DFT results

Compound & Case & Theory & Remark & E_bind vs. free atom (> 0 if bound) [eV] \\
\hline
Fe on Si(111) fully capped with CH3 (one per top Si atom), single-adatom limit & unreacted with the surface & rev-vdW-DF2 & the same calculation in r2SCAN+rVV10 missed its lab check; may include a change of the surface itself; an atom lies within the surface & 3.34 \\